Simulation summary

[rev-vdW-DF2] Ge_Ni defect 4.3 Å beneath the Al-terminated (100) surface of NiAl (remark: this method missed its lab check on pure metals; the clean slab may be magnetic; run without spin, though it may be magnetic): substitution energy (Ge taken from solid Ge, Ni returned to ferromagnetic solid Ni) = 2.54 eV
[rev-vdW-DF2] Zn in place of one Ru atom 3.0 Å below the Ru(10-10) surface (remark: this method missed its lab check on pure metals): substitution energy (Zn taken from solid Zn, Ru returned to solid Ru) = 0.62 eV, segregation energy (from the like site 4.6 Å deep, negative if this site is favored) = 0.11 eV
[RPBE on rescaled rev-vdW-DF2 geometries] substitutional Si impurity at a lattice site 5.2 Å beneath the (110) surface of Rh (remark: the same calculation in rev-vdW-DF2 missed its lab check on pure metals): substitution energy (Si taken from solid Si, Rh returned to solid Rh) = -1.35 eV
[BEEF-vdW on rescaled rev-vdW-DF2 geometries] Ge in place of one Si atom 2.5 Å below the Si-terminated tetragonal WSi2(112) surface (remark: the same calculation in rev-vdW-DF2 missed its lab check on pure metals): substitution energy (Ge taken from solid Ge, Si returned to solid Si) = 0.89 eV, segregation energy (from the like site 4.4 Å deep, negative if this site is favored) = 0.13 eV
[r2SCAN+rVV10 on rescaled rev-vdW-DF2 geometries] Sn in place of one Ta atom in the top plane of the Ta(110) surface (remark: the same calculation in rev-vdW-DF2 missed its lab check on pure metals): substitution energy (Sn taken from solid α-Sn, Ta returned to solid Ta) = -1.69 eV, segregation energy (from the like site 4.6 Å deep, negative if this site is favored) = -1.27 eV
[RPBE on rescaled rev-vdW-DF2 geometries] bromine replacing one aluminum atom in the outermost layer of the (110) surface of CoAl terminated by aluminum and cobalt, relaxed Br position: off-site (remark: the same calculation in rev-vdW-DF2 missed its lab check on pure metals): substitution energy (Br taken from gaseous HBr minus ½ H2, Al returned to solid Al) = 1.33 eV, segregation energy (from the like site 4.1 Å deep, negative if this site is favored) = -4.59 eV
[rev-vdW-DF2] As in place of one Si atom 5.1 Å below the Si-terminated C49-TiSi2(021) surface, axes a < c < b (remark: this method missed its lab check on pure metals; the real surface would probably be partly covered by its own adatoms): substitution energy (As taken from gaseous AsH3 minus 3/2 H2, Si returned to solid Si) = -0.54 eV
[r2SCAN+rVV10 on rescaled rev-vdW-DF2 geometries] substitutional Cl on one Si site 3.2 Å below the Si-terminated Mo₃Si(110) surface (remark: the same calculation in rev-vdW-DF2 missed its lab check on pure metals): substitution energy (Cl taken from gaseous HCl minus ½ H2, Si returned to solid Si) = 5.54 eV
[r2SCAN+rVV10 on rescaled rev-vdW-DF2 geometries] N substituting for one Al atom at a depth of 4.2 Å in Al/Ru-terminated RuAl(110), relaxed N position: off-site (remark: the same calculation in rev-vdW-DF2 missed its lab check on pure metals; the slab may have a lower magnetic state): substitution energy (N taken from gaseous NH3 minus 3/2 H2, Al returned to solid Al) = 4.84 eV
[r2SCAN+rVV10 on rescaled rev-vdW-DF2 geometries] substitutional N on one Si site 1.5 Å below the Si-terminated IrSi(011) surface, lattice constants ordered b < a < c, nitrogen displaced from the site upon relaxation (remark: the same calculation in rev-vdW-DF2 missed its lab check on pure metals): substitution energy (N taken from gaseous NH3 minus 3/2 H2, Si returned to solid Si) = 4.72 eV, segregation energy (from the like site 4.5 Å deep, negative if this site is favored) = -0.79 eV
[BEEF-vdW on rescaled rev-vdW-DF2 geometries] Sb in place of one Ti atom 4.0 Å below the Al-terminated Al3Ti(110) surface, Sb relaxes off the site (remark: the same calculation in rev-vdW-DF2 missed its lab check on pure metals): substitution energy (Sb taken from gaseous SbH3 minus 3/2 H2, Ti returned to solid Ti) = 1.19 eV
[RPBE on rescaled rev-vdW-DF2 geometries] F substituting for one Ni atom at a depth of 1.7 Å in Ni/Si-terminated NiSi(111), lattice constants ordered b < a < c, fluorine displaced from the site upon relaxation (remark: the same calculation in rev-vdW-DF2 missed its lab check on pure metals; metastable, as the impurity lies over 1 eV lower away from the site): substitution energy (F taken from gaseous HF minus ½ H2, Ni returned to ferromagnetic solid Ni) = 3.31 eV, segregation energy (from the like site 4.0 Å deep, negative if this site is favored) = -0.15 eV
[rev-vdW-DF2] one Sb atom filling a single Mo vacancy 5.0 Å beneath the Si-terminated (112) facet of tetragonal-phase MoSi₂ (remark: this method missed its lab check on pure metals): substitution energy (Sb taken from gaseous SbH3 minus 3/2 H2, Mo returned to solid Mo) = 3.99 eV
[r2SCAN+rVV10 on rescaled rev-vdW-DF2 geometries] substitutional silver impurity on a host site 4.6 Å below the stepped (211) face of iridium (remark: the same calculation in rev-vdW-DF2 missed its lab check on pure metals): substitution energy (Ag taken from solid Ag, Ir returned to solid Ir) = 1.59 eV
[r2SCAN+rVV10 on rescaled rev-vdW-DF2 geometries] Sb in place of one Mo atom 4.0 Å below the stepped Mo(321) surface (remark: the same calculation in rev-vdW-DF2 missed its lab check on pure metals): substitution energy (Sb taken from gaseous SbH3 minus 3/2 H2, Mo returned to solid Mo) = -0.61 eV
[RPBE on rescaled rev-vdW-DF2 geometries] substitutional Cl impurity at a lattice site 2.5 Å beneath the (110) surface of Cu (remark: the same calculation in rev-vdW-DF2 missed its lab check on pure metals): substitution energy (Cl taken from gaseous HCl minus ½ H2, Cu returned to solid Cu) = 2.55 eV, segregation energy (from the like site 3.7 Å deep, negative if this site is favored) = -0.06 eV